Simulation summary

Within r²SCAN, Zr₂₁S₈ (I4/m) is found to have an imaginary part of the interband dielectric function averaged over 800–2500 nm of 41.4, an average C_abs/V of a small sphere in water (λ = 700–1350 nm) of 5.1 μm² per μm³ and an average C_abs/V of a small sphere in water (λ = 400–700 nm) of 15.7 μm² per μm³. TmTaB₄ (P6/mmm) was studied in r²SCAN, where its imaginary part of the interband dielectric function averaged over 800–2500 nm equals 25.1, its average C_abs/V of a small sphere in water (λ = 700–1350 nm) equals 4.9 μm² per μm³ and its average C_abs/V of a small sphere in water (λ = 400–700 nm) equals 13.7 μm² per μm³. Hf₂Zn₃ (Cmcm) was studied in r²SCAN, where its imaginary part of the interband dielectric function averaged over 800–2500 nm equals 29.4, its average C_abs/V of a small sphere in water (λ = 700–1350 nm) equals 7.3 μm² per μm³ and its average C_abs/V of a small sphere in water (λ = 400–700 nm) equals 18.7 μm² per μm³. Ti₅ON₄ (Immm) was studied in r²SCAN, where its imaginary part of the interband dielectric function averaged over 800–2500 nm equals 14.2, its average C_abs/V of a small sphere in water (λ = 700–1350 nm) equals 1.83 μm² per μm³ and its average C_abs/V of a small sphere in water (λ = 400–700 nm) equals 52.8 μm² per μm³. Within r²SCAN, Sm2Fe4Co13 (R3m) is found to have an imaginary part of the interband dielectric function averaged over 800–2500 nm of 48.1, an average C_abs/V of a small sphere in water (λ = 700–1350 nm) of 4.6 μm² per μm³ and an average C_abs/V of a small sphere in water (λ = 400–700 nm) of 12.4 μm² per μm³. Within r²SCAN, Zr8N5 (P-4m2) is found to have an imaginary part of the interband dielectric function averaged over 800–2500 nm of 39.2, an average C_abs/V of a small sphere in water (λ = 700–1350 nm) of 4.9 μm² per μm³ and an average C_abs/V of a small sphere in water (λ = 400–700 nm) of 20.4 μm² per μm³. Within r²SCAN, manganese tetraboride (Pnnm) is found to have an imaginary part of the interband dielectric function averaged over 800–2500 nm of 13.4, an average C_abs/V of a small sphere in water (λ = 700–1350 nm) of 4.136 μm² per μm³ and an average C_abs/V of a small sphere in water (λ = 400–700 nm) of 7.9 μm² per μm³. Within r²SCAN, MgNbPd6 (Fm-3m) is found to have an imaginary part of the interband dielectric function averaged over 800–2500 nm of 33.2, an average C_abs/V of a small sphere in water (λ = 700–1350 nm) of 2.7 μm² per μm³ and an average C_abs/V of a small sphere in water (λ = 400–700 nm) of 9.0 μm² per μm³. Nb2Fe3Co (P63/mmc) was studied in r²SCAN, where its imaginary part of the interband dielectric function averaged over 800–2500 nm equals 49.9, its average C_abs/V of a small sphere in water (λ = 700–1350 nm) equals 3.8 μm² per μm³ and its average C_abs/V of a small sphere in water (λ = 400–700 nm) equals 11.2 μm² per μm³. Within r²SCAN, L21 Ni₂HfAl is found to have an imaginary part of the interband dielectric function averaged over 800–2500 nm of 27.8, an average C_abs/V of a small sphere in water (λ = 700–1350 nm) of 9.6 μm² per μm³ and an average C_abs/V of a small sphere in water (λ = 400–700 nm) of 14.5 μm² per μm³. Within r²SCAN, ZrNb₅C₅ (C2/m) is found to have an imaginary part of the interband dielectric function averaged over 800–2500 nm of 33.2, an average C_abs/V of a small sphere in water (λ = 700–1350 nm) of 5.2 μm² per μm³ and an average C_abs/V of a small sphere in water (λ = 400–700 nm) of 13.4 μm² per μm³. Within r²SCAN, Zr₂NiP (P2₁/m) is found to have an imaginary part of the interband dielectric function averaged over 800–2500 nm of 33.0, an average C_abs/V of a small sphere in water (λ = 700–1350 nm) of 6.6 μm² per μm³ and an average C_abs/V of a small sphere in water (λ = 400–700 nm) of 13.9 μm² per μm³. Within r2SCAN+rVV10, Ag₇Sn (P6̄m2) is found to have an imaginary part of the interband dielectric function averaged over 800–2500 nm of 62.0, an average C_abs/V of a small sphere in water (λ = 700–1350 nm) of 2.1 μm² per μm³ and an average C_abs/V of a small sphere in water (λ = 400–700 nm) of 18.4 μm² per μm³. Within r²SCAN, MnFeCo6 (Amm2) is found to have an imaginary part of the interband dielectric function averaged over 800–2500 nm of 17.1, an average C_abs/V of a small sphere in water (λ = 700–1350 nm) of 6.1 μm² per μm³ and an average C_abs/V of a small sphere in water (λ = 400–700 nm) of 13.6 μm² per μm³. Hf₂NiGe (P2₁/m) was studied in r²SCAN, where its imaginary part of the interband dielectric function averaged over 800–2500 nm equals 34.3, its average C_abs/V of a small sphere in water (λ = 700–1350 nm) equals 6.9 μm² per μm³ and its average C_abs/V of a small sphere in water (λ = 400–700 nm) equals 18.1 μm² per μm³. Within r2SCAN+rVV10, Sm3Hg8 (R-3m) is found to have an imaginary part of the interband dielectric function averaged over 800–2500 nm of 49.0, an average C_abs/V of a small sphere in water (λ = 700–1350 nm) of 4.1 μm² per μm³ and an average C_abs/V of a small sphere in water (λ = 400–700 nm) of 14.6 μm² per μm³. LaOsGe₃ (I4mm) was studied in r²SCAN, where its imaginary part of the interband dielectric function averaged over 800–2500 nm equals 20.9, its average C_abs/V of a small sphere in water (λ = 700–1350 nm) equals 4.2 μm² per μm³ and its average C_abs/V of a small sphere in water (λ = 400–700 nm) equals 12.5 μm² per μm³. Nb2Se (C2/m) was studied in r2SCAN+rVV10, where its imaginary part of the interband dielectric function averaged over 800–2500 nm equals 44.2, its average C_abs/V of a small sphere in water (λ = 700–1350 nm) equals 4.7 μm² per μm³ and its average C_abs/V of a small sphere in water (λ = 400–700 nm) equals 13.2 μm² per μm³. HfTaC₂ (R3̄m) was studied in r²SCAN, where its imaginary part of the interband dielectric function averaged over 800–2500 nm equals 12.4, its average C_abs/V of a small sphere in water (λ = 700–1350 nm) equals 11.1 μm² per μm³ and its average C_abs/V of a small sphere in water (λ = 400–700 nm) equals 17.3 μm² per μm³. Within r²SCAN, Pt₇Cu₅ (Pmm2) is found to have an imaginary part of the interband dielectric function averaged over 800–2500 nm of 59.9, an average C_abs/V of a small sphere in water (λ = 700–1350 nm) of 2.7 μm² per μm³ and an average C_abs/V of a small sphere in water (λ = 400–700 nm) of 16.3 μm² per μm³. Sc₄Ni₃Al₁₆ (P4/mmm) was studied in r²SCAN, where its imaginary part of the interband dielectric function averaged over 800–2500 nm equals 35.6, its average C_abs/V of a small sphere in water (λ = 700–1350 nm) equals 4.4 μm² per μm³ and its average C_abs/V of a small sphere in water (λ = 400–700 nm) equals 11.6 μm² per μm³. Within r²SCAN, La₃RhSn (Pnma) is found to have an imaginary part of the interband dielectric function averaged over 800–2500 nm of 29.8, an average C_abs/V of a small sphere in water (λ = 700–1350 nm) of 4.8 μm² per μm³ and an average C_abs/V of a small sphere in water (λ = 400–700 nm) of 15.7 μm² per μm³. MnPtAl (P6₃/mmc) was studied in r²SCAN, where its imaginary part of the interband dielectric function averaged over 800–2500 nm equals 21.5, its average C_abs/V of a small sphere in water (λ = 700–1350 nm) equals 6.7 μm² per μm³ and its average C_abs/V of a small sphere in water (λ = 400–700 nm) equals 20.7 μm² per μm³. Rh₂SnSi (Pmmn) was studied in r²SCAN, where its imaginary part of the interband dielectric function averaged over 800–2500 nm equals 19.0, its average C_abs/V of a small sphere in water (λ = 700–1350 nm) equals 6.1 μm² per μm³ and its average C_abs/V of a small sphere in water (λ = 400–700 nm) equals 16.3 μm² per μm³. Within r²SCAN, Ta₄SiC₂ (Cmcm) is found to have an imaginary part of the interband dielectric function averaged over 800–2500 nm of 49.7, an average C_abs/V of a small sphere in water (λ = 700–1350 nm) of 4.2 μm² per μm³ and an average C_abs/V of a small sphere in water (λ = 400–700 nm) of 13.3 μm² per μm³. Within r²SCAN, Ba₂Ti₂O₅ (P4/mmm) is found to have an imaginary part of the interband dielectric function averaged over 800–2500 nm of 13.2, an average C_abs/V of a small sphere in water (λ = 700–1350 nm) of 19.2 μm² per μm³ and an average C_abs/V of a small sphere in water (λ = 400–700 nm) of 14.8 μm² per μm³. Within r²SCAN, Fe₄Ni₅ (I4/mmm) is found to have an imaginary part of the interband dielectric function averaged over 800–2500 nm of 24.1, an average C_abs/V of a small sphere in water (λ = 700–1350 nm) of 5.0 μm² per μm³ and an average C_abs/V of a small sphere in water (λ = 400–700 nm) of 11.9 μm² per μm³. Ta₂NiB₂ (Immm) was studied in r²SCAN, where its imaginary part of the interband dielectric function averaged over 800–2500 nm equals 32.2, its average C_abs/V of a small sphere in water (λ = 700–1350 nm) equals 5.5 μm² per μm³ and its average C_abs/V of a small sphere in water (λ = 400–700 nm) equals 13.6 μm² per μm³. BaSn2Bi (Cm) was studied in r2SCAN+rVV10, where its imaginary part of the interband dielectric function averaged over 800–2500 nm equals 50.9, its average C_abs/V of a small sphere in water (λ = 700–1350 nm) equals 4.1 μm² per μm³ and its average C_abs/V of a small sphere in water (λ = 400–700 nm) equals 15.6 μm² per μm³. Zr₂S (Pnnm) was studied in r²SCAN, where its imaginary part of the interband dielectric function averaged over 800–2500 nm equals 39.4, its average C_abs/V of a small sphere in water (λ = 700–1350 nm) equals 4.7 μm² per μm³ and its average C_abs/V of a small sphere in water (λ = 400–700 nm) equals 14.4 μm² per μm³. Fe₃Ni₂ (P4/mmm) was studied in r2SCAN+rVV10, where its imaginary part of the interband dielectric function averaged over 800–2500 nm equals 17.6, its average C_abs/V of a small sphere in water (λ = 700–1350 nm) equals 5.6 μm² per μm³ and its average C_abs/V of a small sphere in water (λ = 400–700 nm) equals 13.8 μm² per μm³. Within r²SCAN, ThPt₂Ge₂ (P4/nmm) is found to have an imaginary part of the interband dielectric function averaged over 800–2500 nm of 24.3, an average C_abs/V of a small sphere in water (λ = 700–1350 nm) of 6.4 μm² per μm³ and an average C_abs/V of a small sphere in water (λ = 400–700 nm) of 15.2 μm² per μm³.